| crystal | symmetry | case | theory | remark | highest-frequency Γ mode without LO–TO splitting [cm-1] |
|---|---|---|---|---|---|
| tetragonal TaBa2O4 | I4/mmm | at 6 GPa | HSE06 | without LO-TO splitting | 596 |
| tetragonal ZnMnV | I4mm | - | r2SCAN | without LO-TO splitting | 321 |